Within DFT-PBEsol, orthorhombic SnHg₂Se₂Te (#44) is found to have a cell volume per atom of 28 Å3/atom.

Y2N (R-3m) was studied in DFT-PBEsol, where its electronic DOS in a window of about ±0.2 eV centered on the Fermi energy equals 0.887 states/eV per atom, its Fermi velocity averaged over the Fermi surface equals 2.756 10⁵ m/s, its direction-averaged Drude plasma frequency equals 3.390 eV, its ħω_p,ab equals 3.878 eV, its intraband plasma energy for polarisation parallel to the c axis equals 2.094 eV and its ρ0λ averaged over transport directions equals 15.76 10⁻¹⁶ Ω m².